cubic Ba2AgBi (Fm-3m, no. 225) by r2SCAN+rVV10 -> volume 36 Å³ per atom
Fe3VSb2(PO4)6 (P1) by r2SCAN+U -> volume 13 Å³ per atom